Al2ZrSi in I4/mmm, No. 139 by DFT (PBEsol) -> lowest optical phonon at the zone centre (negative if imaginary) 118.4 cm⁻¹
InZr4Sc in Cmmm, No. 65 by DFT (PBEsol) -> lowest optical phonon at the zone centre (negative if imaginary) 96.65 cm⁻¹
SnCdGe2O6 in C2/c, No. 15 by DFT (PBEsol) -> lowest optical phonon at the zone centre (negative if imaginary) 22.88 cm⁻¹
CrPd3Cu3 in P63/m by r2SCAN meta-GGA (remark: not the ground state) -> lowest optical phonon at the zone centre (negative if imaginary) 93.25 cm⁻¹
NbRh8 in I4/mmm by MACE-MPA-0 (machine-learned potential) -> lowest optical phonon at the zone centre (negative if imaginary) 124.2 cm⁻¹
Ni2PtMo in I-4m2, No. 119 by SevenNet-0 (machine-learned potential) (remark: doubtful: it relaxed to a cell whose proportions differ from the given one's by over 8%) -> lowest optical phonon at the zone centre (negative if imaginary) 123.1 cm⁻¹
Ag2Ca4Sr in P2_1/m, No. 11 by PET-OMat-S (machine-learned potential) -> lowest optical phonon at the zone centre (negative if imaginary) 35.94 cm⁻¹
Ga2CuHf2 in P4/mbm, No. 127 by DFT (PBEsol) -> lowest optical phonon at the zone centre (negative if imaginary) 55.17 cm⁻¹
Cd4FeOSe4 in I-4 by CHGNet 0.3.0 (machine-learned potential) -> lowest optical phonon at the zone centre (negative if imaginary) 38.60 cm⁻¹
Ga3PdSr2 in P-6m2, No. 187 by PET-MAD-S 1.6 (machine-learned potential) -> lowest optical phonon at the zone centre (negative if imaginary) 60.78 cm⁻¹
Mn2VNb in P4/mmm, No. 123 by DFT (PBEsol) -> lowest optical phonon at the zone centre (negative if imaginary) 138.4 cm⁻¹
SnPbCa2O6 in P2_1/c, No. 14 by DFT (PBEsol) -> lowest optical phonon at the zone centre (negative if imaginary) 61.00 cm⁻¹
In5N3P2 in R3m, No. 160 by DFT (PBEsol) -> lowest optical phonon at the zone centre (negative if imaginary) 36.41 cm⁻¹
Mo3V in Fm-3m, No. 225 by DFT (PBEsol) -> lowest optical phonon at the zone centre (negative if imaginary) 224.5 cm⁻¹
Pt2Pd2Sn in C2/m by DFT (PBEsol) -> lowest optical phonon at the zone centre (negative if imaginary) 100.7 cm⁻¹
IrY2Si in Amm2, No. 38 by PET-OMat-S (machine-learned potential) -> lowest optical phonon at the zone centre (negative if imaginary) 94.33 cm⁻¹
CuAg9 in Pmmm, No. 47 by EAM (force field) -> lowest optical phonon at the zone centre (negative if imaginary) 23.40 cm⁻¹
Ni3Ti2Si4 in P-3m1, No. 164 by PET-OMat-S (machine-learned potential) -> lowest optical phonon at the zone centre (negative if imaginary) 70.11 cm⁻¹
ZnNbTi2 in I4/mmm, No. 139 by DFT (PBEsol) -> lowest optical phonon at the zone centre (negative if imaginary) 161.4 cm⁻¹
InCuAgPd2 in R3m, No. 160 by PET-OMAD-S (machine-learned potential) -> lowest optical phonon at the zone centre (negative if imaginary) 55.81 cm⁻¹
HfSbSe4 in C2/m, No. 12 by rVV10 -> lowest optical phonon at the zone centre (negative if imaginary) 35.44 cm⁻¹
Hg2CdSSe2 in Cmc2_1, No. 36 by Stillinger-Weber (force field) -> lowest optical phonon at the zone centre (negative if imaginary) 55.01 cm⁻¹
RuCuZn2 in R-3m by DFT (PBEsol) -> lowest optical phonon at the zone centre (negative if imaginary) 81.97 cm⁻¹
strontium hexafluorogermanate in R-3m, No. 166 by DFT (PBEsol) -> lowest optical phonon at the zone centre (negative if imaginary) 24.06 cm⁻¹